First-principles data

* reduced-density amorphous InGaZnO4 (ρ = 5.53 g cm⁻³), Zn atom (bonded to 4 O; 3.82 Å from the defect) at an O vacancy (charge +2; the missing O was bonded to 2 In and 1 Zn; nearest metals Zn at 2.8 Å, In at 2.9 Å, Zn at 3.2 Å, In at 3.3 Å and Ga at 3.6 Å): HSE06 on r2SCAN geometries (remark: such values missed their lab check; a learned potential made the glass) zinc-67 quadrupolar coupling C_Q 32.5 MHz